DFT results

When an isolated slab with 6 metal-atom layers built from bulk P21/c Hf0.5Zr0.5O2 in the (100) orientation (Hf planes alternating with Zr planes, each surface with 1 excess O bound as peroxo species per 27 Å² cell) is calculated with r²SCAN+rVV10 (remark: not checked against measurements), the cation layer 1 effective coordination number (layers numbered from the higher-vacuum-level side) is 5.9, the cation layer 2 effective coordination number (layers numbered from the higher-vacuum-level side) is 6.7, the cation layer 3 effective coordination number (layers numbered from the higher-vacuum-level side) is 6.8, the cation layer 4 effective coordination number (layers numbered from the higher-vacuum-level side) is 6.8, the cation layer 5 effective coordination number (layers numbered from the higher-vacuum-level side) is 6.7 and the cation layer 6 effective coordination number (layers numbered from the higher-vacuum-level side) is 6.2. We ran r²SCAN+rVV10 on a free-standing (011) film of 8 cation layers cut from antipolar orthorhombic (Pbca) ZrO2 (indexed on a 10.1 × 5.3 × 5.1 Å cell, with 6 H2O taken up on each face per 74 Å² cell) (remark: not checked against measurements) and found that its ECN of cation layer 1 from each surface, averaged over the two sides is 6.5, its ECN of cation layer 2 from each surface, averaged over the two sides is 6.8, its ECN of cation layer 3 from each surface, averaged over the two sides is 6.8 and its ECN of cation layer 4 from each surface, averaged over the two sides is 6.8. We ran r²SCAN+rVV10 on an isolated slab with 6 metal-atom layers built from bulk P21/c HfO2 in the (010) orientation (peroxide-type oxygen adsorption on both sides, 2 O per side per 26 Å² cell) (remark: not checked against measurements) and found that its ECN of cation layer 1 from each surface, averaged over the two sides is 8.0, its ECN of cation layer 2 from each surface, averaged over the two sides is 6.8 and its ECN of cation layer 3 from each surface, averaged over the two sides is 6.7.